Simulation summary

Task: estimate the PBEsol on HSE06 geometries result for Li on Ga's site next to N on O's site in β-Ga2O3 [C2/m] (charge 0, spin 1/2, on the O site with 3 Ga at a mean 1.91 Å and the Ga site with 6 O at a mean 2.00 Å, about C1 symmetry, nucleus: O with 1 N at 1.36 Å and 1 Ga at 1.96 Å, 1.36 Å from the atom with the most spin).
Answer: ¹⁷O Fermi contact term -13.3 MHz, ¹⁷O anisotropic hfi parameter (A∥ − a)/2 -42.4 MHz, ¹⁷O quadrupolar coupling constant CQ -10.4 MHz and integrated spin magnetization in the atom's Voronoi volume 0.245 electrons

Task: estimate the ωB97M-V//ωB97X-D3(BJ) result for the gas-phase oxidative addition Ru(C2H5)Cp(CO) + HF → RuH(C2H5)CpF(CO) (remark: this method missed its lab check on transition metals' reaction enthalpies; a species has a lower, rearranged form; the path may end in a higher isomer of the product).
Answer: molar reaction enthalpy ΔrH at T = 298 K 31.9 kJ/mol, Gibbs free energy change for the reaction at 100 °C and 1 bar 82.9 kJ/mol, Gibbs free energy change for the reaction at 200 °C and 1 bar 96.9 kJ/mol, Gibbs free energy change for the reaction at 300 °C and 1 bar 110.9 kJ/mol and Gibbs free energy change for the reaction at 400 °C and 1 bar 124.9 kJ/mol

Q: What does RPBE give for Co diffusion along the coincidence interface of Ru(0001) with N-terminated TiN(111) (near-coincidence 16:13 cell, rotated through 13.9°, TiN layer under 0.3% and 0.3% in-plane strain) (remark: the same calculation in r2SCAN missed its lab check; an idealized interface)?
A: The Ea along [21̄1̄0], with any defect formation energy included is 2.56 eV, the Ea along [011̄0], with any defect formation energy included is 2.56 eV, the change in diffusion activation energy from bulk to boundary (direction of lowest activation energy) is -2.02 eV and the minimum Qgb plus segregation energy, relative to lattice diffusion is -2.34 eV.

Q: What does rev-vdW-DF2//r²SCAN+rVV10 give for the reaction HBr(g) → Br(surface) + 1/2 H2(g) on clean GaAs(110) surface after uptake of 4.4 Br atoms/nm² (surface unit cell of 1.35 nm²) (remark: r2SCAN+rVV10 missed its lab check on metals; a rebuilt layer, which a real surface needn't reach)?
A: The avg. reaction energy, zero to current coverage is -1.07 eV.

Task: estimate the RPBE on rescaled r²SCAN geometries result for interstitial B in ZrSi2 [Cmcm] (most stable site, B takes a site of Si and pushes that atom out, B next to 3 Si, host Si displaced off the lattice sites, B taken from B2H6 with release of H2) (remark: not checked against measurements).
Answer: energy of solution ΔE_sol (ZPE not included) 2.50 eV and solution energy including r2SCAN zero-point energy 2.15 eV

Q: What does r²SCAN give for the (La_Zr + Hᵢ) complex in HZO (HfZrO₄) [Pc, No. 7] (polar orthorhombic phase, Hf and Zr in alternate (001) planes, charge -2, C1 symmetry, local vibrational mode: the 3rd highest of 3)?
A: The mode frequency (harmonic) is 1127 cm^-1, the harmonic wavenumber for a supercell of 96 lattice sites with single-k-point sampling is 1128 cm^-1, the harmonic wavenumber with deuterium substituted for the hydrogen atom of the defect is 837 cm^-1 and the harmonic frequency ω with an O atom 2.21 Å away from the defect's H labeled as ¹⁸O instead of ¹⁶O is 1125 cm^-1.

Task: estimate the ωB97M-V//ωB97X-D3(BJ) result for the gas-phase reaction HF + SiCl(OSiH3)3 → HCl + SiF(OSiH3)3 (second reactant: a molecular model of a chloride; surface modeled: silica) (remark: not checked against measurements).
Answer: Gibbs free energy change for the reaction at 300 °C and 1 bar -50.2 kJ/mol and Gibbs free energy change for the reaction at 400 °C and 1 bar -50.2 kJ/mol

Q: What does PBEsol ΔSCF on r²SCAN+rVV10 geometries give for an O atom (in C5MoO5; bonded to C; one of 3 alike) of reacted Mo(CO)6 (split into C5MoO5 (on N and Si) and CO (on N and Si)) on bare (0001) face of beta-Si₃N₄ (at a coverage of 0.67/nm²) (remark: not checked against measurements; the surface is metastable, as it has a lower form; other products may be lower)?
A: The ΔEB(O 1s) vs. O bonded to C in gas-phase molybdenum hexacarbonyl is -1.51 eV.

Q: What does HSE06 ΔSCF on HSE06+D3(BJ) geometries give for an O atom (bonded to 2 Hf at 1.92 to 2.00 Å with an angle of 102°; 3.3 Å from the defect's centre; 1.4 Å into the amorphous HfO2 from the interface) at an O vacancy with added H (charge +1; 1.9 Å into the amorphous HfO2 from the interface) in a stack of amorphous HfO2 on monolayer WSe2 (remark: atoms' shifts narrowly missed their lab check; one small model of the interface)?
A: The ΔBE (O 1s, same atom, with defect minus without) is 0.16 eV.

Task: estimate the r²SCAN+rVV10 result for vacancy-compensated Mg-doped Pca2₁ Hf₀.₂₅Zr₀.₇₅O₂, Mg on 6.25% of cation sites and vacancies on 3.12% of O sites (fully relaxed, one Zr₂₃Hf₇Mg₂O₆₂ special quasirandom structure (SQS), single-domain, x_1 along the long axis and x_3 along P, with P referenced to fluorite) (remark: not checked against measurements).
Answer: C11 346 GPa, C22 381 GPa, C33 388 GPa, C23 131 GPa, C13 106 GPa and C12 140 GPa

Task: estimate the r²SCAN+rVV10 result for interstitial Ti in orthorhombic Sb2Se3 [Pnma].
Answer: Bader charge on Ti for defect charge state q = +4 1.67 e, Bader charge on Ti for defect charge state q = +3 1.55 e, Bader charge on Ti for defect charge state q = +2 1.43 e, Bader charge on Ti for defect charge state q = 0 1.56 e, Bader charge on Ti for defect charge state q = -1 1.46 e and Bader charge on Ti for defect charge state q = -2 1.49 e

Task: estimate the RPBE//rev-vdW-DF2 result for NH₃(ads) on Mo(110) with an initial acetylacetonate coverage of 2.3 per nm² (1.75 nm² cell, acac: acetylacetonate) (remark: the same calculation in rev-vdW-DF2 missed its lab check on clean surfaces; the layer has a lower arrangement that the search missed).
Answer: adsorption energy E_ads (negative = bound) -0.41 eV

Q: What does HSE give for interstitial H near the interface of Si2N2O on Si(001) (8.4 Å into the Si from interface 1, bonded to 2 Si at charge +1, bonded to 1 Si at charge -1) (remark: one site in one model; this method missed its lab check; includes rebonding)?
A: The 1D configuration coordinate offset ΔQ, charge states +1/-1 is 4.7 amu^½ Å.

Q: What does r²SCAN give for a Zn atom (bonded to 3 O and 1 H; to 4 O without the defect; 1.66 Å from the defect) at an O vacancy with one H 3.4 Å away (charge -1; as H on metal; the missing O was bonded to 4 Zn; the metals nearest to the vacant site are In at 1.8 Å, Zn at 1.9 Å, Zn at 1.9 Å, Zn at 2.7 Å and Zn at 3.1 Å) in amorphous In-Zn oxide (In:Zn = 1:3) (remark: such values missed their lab check; a learned potential made the glass; it may ionize in a larger cell; metals trap two of the electrons, and in HSE06 such forms are almost never as stable as charge +1)?
A: The C_Q(⁶⁷Zn) is 15.5 MHz and the asymmetry ηQ of the quadrupole coupling tensor is 0.52.

Q: What does TASK give for interstitial H near the interface of Al2O3 on Al0.25Ga0.75N(0001) (5.0 Å into the Al0.25Ga0.75N from interface 2, the N face, (000-1), of Al0.25Ga0.75N against Al2O3, bonded to 1 N at charge +1, bonded to 1 Al + 2 Ga at charge -1) (remark: one site in one model; the same calculation in HSE06 missed its lab check)?
A: The defect transition level (+1/-1) above EV of Al₀.₂₅Ga₀.₇₅N is 2.54 eV.

Q: What does PBE0-D3(BJ)//ωB97X-D3(BJ) give for the pre-reaction complex for the gas-phase abstraction reaction MoF₅ + SiCl₃ → MoF₄ + SiCl₃F (triplet multiplicity) (remark: not checked against measurements)?
A: The enthalpy change from the free reactants at 298 K is -22.0 kJ/mol.

Task: estimate the PBEsol on HSE06 geometries result for the Mn_Ge defect in argutite (germanium oxide) (charge -1, spin 2, about D2h symmetry, nucleus: Mn with 6 O at 1.92 to 2.04 Å, part of the defect and with the most spin).
Answer: integrated spin magnetization in the atom's Voronoi volume 3.390 electrons

Task: estimate the TASK result for interstitial F near the interface of Si4O5N2 on Si(001) (0.6 Å into the amorphous Si4O5N2 from interface 2, bonded to 1 Si at charge +1, bonded to 1 Si at charge -1) (remark: one site in one model; shallow levels aren't counted; includes a wider rearrangement of the stack; its rebonding leaves an atom further out short of a bond).
Answer: ground-state charge state in the p-type limit (EF at the Si VBM) 1 e and q at EF = E_CBM of Si 0.00 e

Q: What does HSE give for the Pb_Al defect in GaAl₃P₄ [P4̄3m, No. 215] (chemically ordered alloy) (remark: a lower state may be missing; this method missed its lab check on levels)?
A: The emission linewidth at 300 K for hole capture by the 0 charge state is 0.30 eV.

Q: What does B3LYP-D4/C-PCM with no outer waters give for the [Ti(C₆H₅O₃)(OH)(H₂O)₃]2+ cation in aqueous media (distorted octahedral, singlet, ligand bound by 1 carbonyl O and 1 phenolic O; ligand, in any protonation state: maltolate)?
A: The largest harmonic wavenumber is 3801 cm^-1.

Q: What does r²SCAN on r²SCAN+rVV10 geometries give for a surface Hf atom (bonded to 3 O and 3 F, and to Cl of the adsorbate; 2.7 Å below the adsorbate-free surface's top heavy atom) beside intact adsorbed TaCl5 on a-HfO₂ with F coverage of 6.7 nm⁻² (at a coverage of 0.84/nm²) (remark: one small patch, and a learned potential made the glass; the surface is metastable, as it has a lower form)?
A: The ground-state Bader charge of Hf is 2.67 e and the Bader charge of Hf with the core hole (hole charge included) is 2.83 e.

Q: What does harmonic transition-state theory on optB88-vdW//rev-vdW-DF2 give for the elementary step Ni(CH₂CHCH₂)₂* → Ni(CH₂CHCH₂)* + CH₂CHCH₂* on NiSi(111) (Ni/Si termination) precovered with 5.2 I per nm² (1.16 nm² surface supercell) (remark: the same calculation in rev-vdW-DF2 missed its lab check on clean surfaces' barriers; the layer rearranges into a higher form than its reference, and a lower one may exist; the saddle has no imaginary mode on a rigid slab; the surface itself rearranges; may be too fast, as any rise to the separated fragments isn't counted)?
A: The lg(k_fwd/s⁻¹) at 200 °C is 11.0, the lg(k_fwd/s⁻¹) at 300 °C is 11.4 and the lg(k_fwd/s⁻¹) at 400 °C is 11.7.

Task: estimate the HISS + one-dimensional multiphonon theory with HSE06 coupling result for Pt on Al's site in wurtzite AlN [P63mc] (net spin 1 μB at charge -2 and 0 μB at charge -3) (remark: such values missed their lab check badly, and real capture can be far faster).
Answer: electron-capture cross section of the -2 charge state at 300 K, direct multiphonon process 8.7e-21 cm²

Q: What does HSE06 ΔSCF on r²SCAN+rVV10 geometries give for a Cl atom (bonded to Ta; Cl-Ta 2.26 Å) of intact adsorbed TaCl5 on Ge(100)-p(2×2) (clean, buckled dimers) (at a coverage of 0.78/nm²) (remark: its lab check passed, but had no case like this; less sure, as electrons probably drifted into a level that the hole pulls down)?
A: The Cl 2p3/2 core-level binding energy (CLBE, from the surface's pre-adsorption vacuum level, aligned to one measured peak) is 204.38 eV.

Task: estimate the rev-vdW-DF2 result for solid Hf(C9H16NO2)2(NEt2)2 (C9H16NO2 has SMILES COCCCN=C(C)C=C(C)[O-]) (molecular crystal, C2/c symmetry, primitive-cell Z = 2, hypothetical structure with the Zr analogue as template).
Answer: mean Hf–O bond distance 2.066 Å, mean Hf–N bond distance 2.217 Å, shortest intermolecular hydrogen–hydrogen contact distance 2.17 Å, minimum intermolecular C–H distance 2.76 Å and minimum intermolecular O–H distance 2.67 Å

Task: estimate the r²SCAN result for the (P_N + Nᵢ) complex in hexagonal gallium(III) nitride (charge 0, Cs symmetry, local vibrational mode: the 3rd highest of 4, shared by the defect's N and P, in a phonon gap).
Answer: vibration angle of the defect's N atom with respect to the c-axis 67 degrees

Q: What does rev-vdW-DF2 + harmonic transition-state theory give for inward fluorine diffusion at Al₃Ti(110) (Al-terminated) (5.7 F/nm² (4/cell), weakest-bound adatom, surface → subsurface (≤ 2.15 Å deep), most stable site of each, rest on the surface) (remark: not checked against measurements; a lower route may have been missed)?
A: The common logarithm of the first-order rate constant (s⁻¹) at 200 °C is -17.7, the common logarithm of the first-order rate constant (s⁻¹) at 300 °C is -12.4 and the common logarithm of the first-order rate constant (s⁻¹) at 400 °C is -8.6.

Q: What does ωB97X-D3(BJ) give for the gas-phase ligand exchange SnCl2 + SiH3N(CH3)2 → Sn(N(CH3)2)Cl + SiH3Cl?
A: The interatomic distance R(Sn-N) of the newly created bond in the first product is 2.01 Å, the Mayer's bond order for the new tin-nitrogen bond in the first-listed product is 1.04, the charge on Sn in the first product from Hirshfeld population analysis is 0.40 e, the distance between the newly bonded Si and Cl atoms in the second product is 2.05 Å, the Mayer bond order of the second product's new silicon–chlorine bond is 1.13 and the net charge on Si in the second product from Hirshfeld population analysis is 0.34 e.

Q: What does r²SCAN+rVV10 give for the reaction Si-O + NH3 → Si-NH2 + H-O of one molecule with one Si-O bond in amorphous HfSiO₄ network (one site selected for a low-lying product, d(Si–O) = 1.59 Å, ∠Si–O–Hf = 103°, attacked Si with 4 O neighbors, leaving O with 1 Si and 1 Hf) (remark: a learned potential made the glass; the highest of 2 saddles)?
A: The calculated Γ-point band gap of the cell at the transition state is 4.23 eV.

Q: What does HSE06 on r²SCAN geometries give for an O atom (bonded to 1 In, 2 Ga and 1 Zn; to 2 In and 1 Ga without the defect; 2.57 Å from the defect) at an O vacancy with one H 3.6 Å away (charge -1; as H on metal; the missing O was bonded to 2 In and 1 Ga; the metals nearest to the vacant site are Zn at 1.5 Å, In at 1.9 Å, Zn at 2.1 Å, Zn at 2.6 Å and Ga at 3.0 Å) in melt-quenched amorphous InGaZnO₄ (quench rate 270 K/ps) (remark: such values missed their lab check; a learned potential made the glass; metals trap two of the electrons, and in HSE06 such forms are almost never as stable as charge +1; includes a lasting rearrangement of the glass)?
A: The nuclear quadrupole coupling constant C_Q of ¹⁷O is -1.87 MHz.

Q: What does r²SCAN ΔSCF on r²SCAN+rVV10 geometries give for a C atom (bonded to 3 H and C; one of 3 alike) of intact adsorbed NEt3 on clean Co(0001) (at a coverage of 1.19/nm²) (remark: not checked against measurements)?
A: The initial-state part of the C 1s shift (relative to C bonded to 3 H and C in gaseous NEt3, after adding the adsorbate-free surface's work function) is 1.67 eV.

Task: estimate the LAK on r²SCAN geometries result for a Zn atom (bonded to 4 O at 1.99 to 2.11 Å) in amorphous In-Zn oxide (In:Zn = 1:5) (defect-free, quenched sample 5) (remark: such values missed their lab check; a learned potential made the glass).
Answer: C_Q(⁶⁷Zn) 34.8 MHz